Computed values

DFT (r2SCAN) run on tetragonal rutile SnO₂, copper-for-tin substitution, in its lowest form at each charge (remark: the spin is unsure; not checked against measurements) finished: trap level Et − Ev (0/-) = 0.19 eV, linear pressure coefficient of ε(0/-1) − E_VBM = 2 meV/GPa, pressure derivative of the (0/-1) level depth below the conduction-band minimum = 52 meV/GPa
DFT (r2SCAN) run on Si₂N₂O (space group Cmc2₁), nitrogen-on-oxygen antisite, in its lowest form at each charge (remark: not checked against measurements) finished: trap level Et − Ev (0/-) = 1.49 eV, linear pressure coefficient of ε(0/-1) − E_VBM = 10 meV/GPa, pressure derivative of the (0/-1) level depth below the conduction-band minimum = 56 meV/GPa
rev-vdW-DF2 run on F_ad on free-standing ML 2H-MoSe₂ (remark: such values missed their lab check) finished: trap level Et − Ev (+/0) = 0.08 eV, trap depth Ec − Et (+/0) = 1.41 eV, charge-state transition energy E(+1/0) on the absolute vacuum scale = -5.45 eV, trap level Et − Ev (0/-) = 0.53 eV, trap depth Ec − Et (0/-) = 0.96 eV, charge-state transition energy E(0/-1) on the absolute vacuum scale = -5.00 eV
DFT (r2SCAN) run on ferroelectric orthorhombic HfO₂, lutetium-for-hafnium substitution, net spin 2 μB at charge +1 and 1 μB at charge 0 (remark: the same atoms are lower as another defect; one charge would lose its carrier to a band; the host itself traps this carrier about as well; this method missed its lab check) finished: trap level Et − Ev (+/0) = -0.07 eV, trap depth Ec − Et (+/0) = 5.01 eV
HSE06 on r2SCAN geometries run on an extra Rh atom in amorphous Al2O3, mean over cells' lowest sites (remark: not checked against measurements; a learned potential made the glass) finished: trap level Et − Ev (3+/2+) = 1.26 eV, trap level Et − Ev (2+/+) = 2.26 eV, trap level Et − Ev (+/0) = 3.42 eV, trap level Et − Ev (0/-) = 3.85 eV
r2SCAN with HSE06 band edges run on β-Ga2O3 (space group C2/m), interstitial As (remark: a lower state may be missing; an unsure finite-size correction; the host's gap may be too narrow) finished: trap level Et − Ev (5+/3+) = 1.86 eV, trap depth Ec − Et (5+/3+) = 2.33 eV, trap level Et − Ev (3+/+) = 2.85 eV, trap depth Ec − Et (3+/+) = 1.35 eV
r2SCAN+rVV10+SOC run on Bi-for-Se substitution in a freestanding monolayer of InSe (remark: such values missed their lab check) finished: trap level Et − Ev (+/0) = -0.06 eV, trap depth Ec − Et (+/0) = 2.11 eV, charge-state transition energy E(+1/0) on the absolute vacuum scale = -6.30 eV, trap level Et − Ev (0/-) = 0.95 eV, trap depth Ec − Et (0/-) = 1.10 eV, charge-state transition energy E(0/-1) on the absolute vacuum scale = -5.29 eV
hybrid DFT (HSE06) run on AlN, strontium-for-aluminum substitution (remark: a charge may not be stable; a lower state may be missing; the host's gap may be too narrow; not checked against measurements) finished: trap level Et − Ev (2+/+) = 0.13 eV, trap depth Ec − Et (2+/+) = 5.47 eV